tetragonal CoNiNa2As2 (P-4m2, #115), (110) plane strained biaxially by -1.5%; DFT (PBE); lattice constant a: 3.950 Å; lattice constant c: 6.807 Å; density: 4.902 g/cm³; mean distance to the nearest neighbour: 2.569 Å; shortest distance from Ni to its first shell of neighbours: 2.377 Å; longest distance from Ni to its first shell of neighbours: 2.377 Å
TiHf2NbS8 (Cmm2); DFT (PBEsol); volume: 21 Å³/atom
Sr3HfTi2O9 (P-3m1); MACE-MPA-0 (machine-learned potential); volume: 13 Å³/atom
Ti8Al2C3N3 (P-3m1); DFT (PBE); formation energy: -1.1 eV/atom